Simulation summary

We ran DFT-r2SCAN on the (100) surface of MgSnP2 [I-42d] and found that its surface energy is 0.86 J/m². When Cd4HgTe5 [R3m, no. 160] (temperature: 300, mass of: Hg, mass: 112.4) is calculated with Boltzmann equation in r2SCAN+rVV10, with Hg's mass set to 112.4, the relative coherence contribution to the lattice thermal conductivity at 300 K (BTE, r2SCAN, one element's mass changed) is 8.10 %, the r2SCAN BTE 4ph share of heat-carrying phonon scattering at T = 300 K with mass substitution on one element is 38.2 %, the mean free path Λ50 at which the normalized cumulative κ_lat reaches 0.5 (r²SCAN BTE, one element's mass modified, T = 300 K) is 29.5 nm, the a-axis lattice thermal conductivity κ_lat at 300 K with mass substitution on one element (r2SCAN, phonon BTE) is 1.82 W/m·K, the phonon thermal conductivity along the b axis at T = 300 K from r²SCAN Boltzmann transport calculations with the mass of one atomic species modified is 1.82 W/m·K and the κph ∥ c (300 K, phonon BTE, DFT-r2SCAN, modified mass for one element) is 1.61 W/m·K. We ran DFT-HSE06 on Ag2S [Cmcm, no. 63] and found that its formation enthalpy is -0.15 eV per atom. Experimentally, Ag2S (alpha, orthorhombic, P21/c) has a formation enthalpy of -32.59 kJ/mol (298 K). We ran DFT-r2SCAN on the (10-10) surface of La3ZnGa2 [P-3m1] and found that its work function is 2.97 eV.